{"compound": "HgZrF6", "space_group": "#148", "method": "DFT (PBEsol)", "formation energy [eV/atom]": -2.8}
{"compound": "In2BP3", "space_group": "#119", "method": "DFT (r2SCAN)", "remark": "doubtful", "mean electron effective mass [m_e]": 0.31}
{"compound": "CaAl2Te2Se2", "space_group": "#30", "method": "DFT (PBEsol)", "lowest optical phonon at the zone centre (negative if imaginary) [cm⁻¹]": 48.32, "mean electronic relative permittivity": 7.474, "long-wavelength refractive index (mean over directions)": 2.734}
{"compound": "alpha-gallia", "system": "+4.5% uniaxial strain along [1-100], other dimensions held", "method": "DFT (PBEsol)", "energy relative to the unstrained cell [meV/atom]": 21.26, "uniaxial stress, positive in tension [GPa]": 14.74}
{"compound": "SrGa3", "space_group": "R-3m", "method": "PET-OMat-S (machine-learned potential)", "volume [Å³/atom]": 25}
{"compound": "ordered In0.6Ga0.2Al0.2P", "space_group": "#8", "method": "DFT (PBEsol)", "volume [Å³/atom]": 23}
{"compound": "anti-NiAs-type rhodium monoboride", "method": "DFT (PBEsol)", "remark": "without LO-TO splitting", "highest zone-center phonon frequency [cm-1]": 593}
{"compound": "La3Y3Li3Mg2Al", "space_group": "#44", "method": "DFT (r2SCAN)", "lowest optical phonon at the zone centre (negative if imaginary) [cm⁻¹]": 46.73}